Computed values

Formula & Space group & Functional & Formation energy from the elements [eV per atom] \\
\hline
GaNbWO$_6$ & P$\bar{1}$, triclinic & r2SCAN & -2.4 \\